Computed values

With r2SCAN+rVV10, we obtain for hexagonal Ba₄OI₆ (No. 186) a net moment of 0.00 μB per atom. Calculations on tetragonal Zr₄PtCd (No. 123) with r2SCAN yield a net moment of 0.00 μB per atom. Calculations on rhombohedral K₂Ag₂BH₄ (No. 160) with r2SCAN+rVV10 yield a net moment of 0.00 μB per atom. With r2SCAN+rVV10, we obtain for La2BeCO (I4mm) a net moment of 0.00 μB per atom. Calculations on monoclinic LiSCN (No. 12) with r2SCAN+rVV10 yield a net moment of 0.00 μB per atom. Calculations on orthorhombic BiSbO₂I₂ (No. 51) with r2SCAN+D4 yield a net moment of 0.00 μB per atom. With r2SCAN, we obtain for Li4Au2InSn (P-4m2) a net moment of 0.00 μB per atom. With r2SCAN+D4, we obtain for monoclinic Cd₃Ti₄S₈Cl₆ (No. 12) a net moment of 0.00 μB per atom. With r2SCAN+rVV10, we obtain for monoclinic RhSbAs (No. 14) a net moment of 0.00 μB per atom. Calculations on monoclinic Al₃PS₃ (No. 6) with r2SCAN yield a net moment of 0.00 μB per atom. Calculations on Sc3ZrS4 (Pm-3m) with PBE yield a net moment of 0.00 μB per atom. Calculations on tetragonal CsLi₂PbCl₅ (No. 123) with r2SCAN+rVV10 yield a net moment of 0.00 μB per atom. Calculations on Cs2Pb2O3 (R-3m) with r2SCAN+rVV10 yield a net moment of 0.00 μB per atom. With r2SCAN, we obtain for tetragonal Hg₇In₄ (No. 123) a net moment of 0.00 μB per atom. With r2SCAN, we obtain for cubic MnPd₃N (No. 221) (remark: the magnetic order is undecided) a net moment of 0.00 μB per atom. With r2SCAN, we obtain for tetragonal LiCdPSe₄ (No. 82) a net moment of 0.00 μB per atom. Calculations on trigonal Tl₂Ni₃IrTe₆ (No. 164) with r2SCAN+rVV10 yield a net moment of 0.00 μB per atom. Calculations on tetragonal AgAlS₂ (No. 115) with r2SCAN yield a net moment of 0.00 μB per atom. With HSE06+D3, we obtain for orthorhombic Ga(NH₂)Te (No. 36) a net moment of 0.00 μB per atom. With r2SCAN, we obtain for AlVO4 (I41/a) a net moment of 0.00 μB per atom. With r2SCAN, we obtain for BaCaH4 (Pmc21) a net moment of 0.00 μB per atom. With HSE06, we obtain for hexagonal Sr₄Cu₃In₂P₅ (No. 187) a net moment of 0.00 μB per atom. With r2SCAN, we obtain for TlInS2-III (P63/mmc) a net moment of 0.00 μB per atom. Calculations on orthorhombic Cs₃AuCN₂ (No. 47) with r2SCAN+rVV10 yield a net moment of 0.00 μB per atom.